Calculated properties

| Crystal | Space group | System | Theory | Remark | Result | measured |
|---|---|---|---|---|---|---|
| Pb<sub>3</sub>ZrTi<sub>2</sub>O<sub>9</sub> | Pm | (001) biaxial strain, ε<sub>∥</sub> = +2.25%, ε<sub>⊥</sub> = 0 | DFT (r2SCAN) | - | computed bandgap 2.4 eV | - |
| Mg2AsI | R3m | +3% uniaxial strain along [11-20] | MACE-MPA-0 (machine-learned potential) | - | mean atomic volume 32 Å³ per atom | - |
| GeSi7C8 | P3m1 | +2.25% shear strain between [1-100] and [0001] | HSE06@PBE | - | computed bandgap 2.8 eV | - |
| Cd<sub>5</sub>HgS<sub>6</sub> | P3m1 | +1.12% [0001]/[11-20] shear strain | DFT (r2SCAN) | - | mean NN distance 2.549 Å; minimum first-shell coordination distance d<sub>min</sub> of S 2.545 Å; distance from sulfur to the furthest atom in its first coordination sphere 2.572 Å | - |
| TaVN | P4/nmm | - | DFT-PBEsol | - | mean atomic volume 11 Å³ per atom | - |
| Co2Ge | Pnma | - | DFT-PBEsol | doubtful: it includes the strain energy of another functional's geometry | enthalpy of formation -0.2 eV atom⁻¹ | - |
| Al<sub>4</sub>P<sub>3</sub>Sb | R3m | uniaxial [0001] strain of +2% | DFT-PBE | - | mean atomic volume 23 Å³ per atom | - |
| tetragonal germanium dioxide | - | - | AM05 | - | computed bandgap 1.1 eV | band gap 4.68 eV (rutile) |
| tetragonal bilayer strontium ruthenate | - | uniaxial [110] strain of -3% | SevenNet-0 (machine-learned potential) | - | energy difference ΔE with respect to the unstrained lattice 4.649 meV per atom; longitudinal stress in uniaxial tension (+) or compression (−) -3.700 GPa | - |
| W<sub>2</sub>MoS<sub>3</sub>Se<sub>3</sub> | Cm | - | PBE+D3(BJ) | - | cell parameter a 12.59 Å; lattice parameter b 3.218 Å; c lattice constant 9.701 Å; crystallographic density D<sub>x</sub> 7.904 g/cm3; mean NN distance 2.444 Å; interaxial angle β in the conventional cell 121.6 ° | - |
| In<sub>3</sub>Al<sub>2</sub>As<sub>5</sub> | Cm | (100) biaxial strain, ε<sub>∥</sub> = +3%, ε<sub>⊥</sub> = 0 | DFT-PBE | - | energy difference ΔE with respect to the unstrained lattice 18.66 meV per atom; half-trace of the in-plane stress tensor (compression negative) 3.455 GPa | - |
| CaHfCd6 | P4/mmm | -1.6% uniaxial strain along [100] | DFT-PBEsol | - | density of states within about 0.2 eV of the Fermi energy 0.572 states/eV per atom; energy difference ΔE with respect to the unstrained lattice 2.067 meV per atom; longitudinal stress in uniaxial tension (+) or compression (−) -1.687 GPa | - |